Calculated properties

compound & space group & system & theory & remark & nuclear quadrupole coupling constant (NQCC) of gallium-69 [MHz] & spin density integrated over the atom's Voronoi cell [electrons] \\
\hline
wurtzite GaN & P63mc & Ca on Ga's site next to Cd on Ga's site, charge +1, spin 3/2, about C1 symmetry, nucleus: Ga with 4 N at 1.92 to 1.96 Å, 1.96 Å from the atom with the most spin, the higher in isotropic coupling's size of 2 such & DD-PBE0 on HSE06 geometries & a state with opposed spins is lower; the ground state is unsure & 20.8 & -0.007 \\